DFT results

CoPSe in Pmn21, orthorhombic
functional: DFT-PBEsol
density: 6.47 g/cm³
states at Fermi level: 0.22 per eV per atom
measured: CoPSe (pyrite type, high-pressure modification, Pa-3): density 6.29 g/cm³ (298 K, X-ray density)

Fe2CuLi6O10 in P-1, triclinic
functional: r²SCAN+U
density: 2.90 g/cm³
energy above competing phases: 223 meV/atom

Sc3Hg4C in R-3
functional: DFT-r2SCAN
density: 9.45 g/cm³
energy above competing phases: 123 meV/atom
cohesive energy: 2.99 eV/atom
states at Fermi level: 0.67 per eV per atom

KSnAs in P63mc
functional: DFT-PBE
density: 3.95 g/cm³
energy above competing phases: -40 meV/atom
cohesive energy: 2.74 eV/atom

NiCsO2 in Pna21, orthorhombic
functional: r²SCAN+U
density: 5.24 g/cm³
energy above competing phases: 77 meV/atom

HfUN2 in R-3m, rhombohedral
functional: DFT-r2SCAN
density: 14.11 g/cm³
cohesive energy: 7.14 eV/atom
states at Fermi level: 0.326 per eV per atom

PdZnK2F6 in Fm-3m, cubic
functional: DFT-r2SCAN
density: 4.19 g/cm³
energy above competing phases: 17 meV/atom
cohesive energy: 3.72 eV/atom

Pt2TlSe3 in P-3m1, trigonal
functional: vdW-DF-cx
density: 10.16 g/cm³
energy above competing phases: -61 meV/atom

AlMnI5 in C2/c, monoclinic
functional: r²SCAN+U+rVV10
density: 4.24 g/cm³
energy above competing phases: 50 meV/atom

Gd4O5Se in P-3m1, trigonal
functional: DFT-PBE
density: 8.05 g/cm³
energy above competing phases: 36 meV/atom
cohesive energy: 6.52 eV/atom

Nb3Ta in Fm-3m, cubic
functional: DFT-PBE
density: 10.50 g/cm³
energy above competing phases: 1 meV/atom
cohesive energy: 7.27 eV/atom
states at Fermi level: 1.47 per eV per atom

BiLu4O4Br in Cmmm, orthorhombic
functional: DFT-r2SCAN
density: 9.67 g/cm³
energy above competing phases: 20 meV/atom
cohesive energy: 6.27 eV/atom

Al3PdSc2 in R-3m, rhombohedral
functional: DFT-r2SCAN
density: 4.40 g/cm³
energy above competing phases: -10 meV/atom
cohesive energy: 4.56 eV/atom
states at Fermi level: 0.63 per eV per atom

CsRbO in P21/m
functional: r²SCAN+rVV10
density: 4.69 g/cm³
cohesive energy: 2.62 eV/atom

LaNaSe4 in P4/nbm, tetragonal
functional: r²SCAN+rVV10
density: 5.16 g/cm³
energy above competing phases: 14 meV/atom
cohesive energy: 4.04 eV/atom

MnW8Nb in R3m, rhombohedral, no spin
functional: DFT-r2SCAN
density: 17.22 g/cm³
cohesive energy: 7.26 eV/atom
states at Fermi level: 0.44 per eV per atom